Calculated properties

Within r2SCAN ΔSCF on r2SCAN+rVV10 geometries, a surface Al atom (bonded to 3 O, and to Cl of the adsorbate; 0.2 Å below the adsorbate-free surface's top heavy atom) beside intact adsorbed SiMe3Cl on bare a-Al2O3 (coverage = 0.90/nm2) (remark: its lab check passed, but had no case like this; one small patch, and a learned potential made the glass; at best metastable, as a reacted form is lower) is found to have a core-level Al 2p3/2 binding-energy shift (relative to the substrate's own line) of -0.41 eV, an initial-state part of the Al 2p3/2 shift (relative to the substrate's own line) of -0.62 eV and a final-state (screening) part of the Al 2p3/2 shift (relative to the substrate's own line) of 0.21 eV.